Calculated properties

formula	space group	system	theory	remark	result
BeSnAsP	I2$_{1}$2$_{1}$2$_{1}$, orthorhombic	-	r2SCAN with HSE06 band edges	-	p type limit above valence band -0.24 eV; n type limit below conduction band 0.07 eV
Zr$_{3}$NbC$_{4}$(01$\bar{1}$8) surface	R$\bar{3}$m, rhombohedral	Zr$_{3}$NbC$_{4}$-terminated, with Zr$_{3}$NbC$_{4}$ beneath	r²SCAN	-	work function 3.68 eV
BaAlSiH(11$\bar{2}$0) surface	P3m1, trigonal	BaAlSiH-terminated, with BaAlSiH beneath	r²SCAN	-	surface energy 0.87 J/m²
Ta6Zn7	R-3m	(10-11) surface, ending in half a plane of Zn over 2 Zn	r²SCAN	-	tensile surface stress averaged over directions 2.1 N/m
Sr5CaAl2O8F2	Fmm2	La on Sr's site, site 8d at 0.17 0 0.34	r2SCAN with HSE06 band edges	further charges may be stable	unpaired electrons (charge +1) 0.00; unpaired electrons (charge 0) 1
ZrSiO4	I41/amd	F on O's site next to interstitial H	r²SCAN	-	transition level above valence band (+2/0) 3.07 eV; transition level above valence band (0/-1) 5.18 eV; transition level above valence band (-1/-2) 5.33 eV
monoclinic ZrO2	P21/c	Sb on Zr's site, in the growth that favours it most	r2SCAN with HSE06 band edges	-	formation energy with Fermi level at valence band top (charge +1) -2.15 eV; formation energy with Fermi level at valence band top (charge 0) 1.26 eV; formation energy with Fermi level at valence band top (charge -1) 4.18 eV
DyAl$_{3}$Cl$_{12}$	P3$_{1}$12, trigonal	hydrogen interstitial (H$_\text{i}$)	DD-RSH-CAM	4f levels left out	transition level above valence band (+1/-1) 4.43 eV; transition level below conduction band (+1/-1) 3.77 eV